* Zr2FePtSbAs in Cc, #9: MS0 (remark: doubtful: it includes the strain energy of another functional's geometry) E_mix (ref. Zr2FePtSb2 and Zr2FePtAs2, both I-42d) 20.38 meV per atom